Computed values

With r2SCAN on HSE06 geometries, we obtain for a C interstitial in 3C-SiC in F-43m (3C polytype, charge +1, spin 1/2, about D2 symmetry, nucleus: Si with 4 C at 1.83 to 1.87 Å, 1.83 Å from the atom with the most spin, mean of 4 alike) (remark: the isotropic part lacks core polarization) an isotropic hyperfine constant a(²⁹Si) of -53.5 MHz and an anisotropic ²⁹Si hyperfine constant b (A∥ = a + 2b) of -4.52 MHz.